Calculated properties

Task: estimate the HSE06 ΔSCF on r2SCAN+rVV10 geometries result for a surface Ti atom (bonded to 5 O, and to O of the adsorbate; 1.6 Å below the adsorbate-free surface's top heavy atom; one of 2 alike) beside reacted MeSO3H (split into CH3O3S (on Ti) and H (on O)) on hydroxylated (001) face of anatase-phase TiO2 bearing 4.7 terminal OH groups per square nanometer (θ = 0.78 nm⁻²) (remark: its lab check passed, but had no case like this; the real surface's full reconstruction is left out; its calibration, in a metal, may not carry over; other products may be lower; less sure for a transition metal in a compound).
Answer: Ti 2p3/2 core ionization energy (relative to the vacuum level of the surface with no adsorbate, calibrated using one experimental peak) 463.90 eV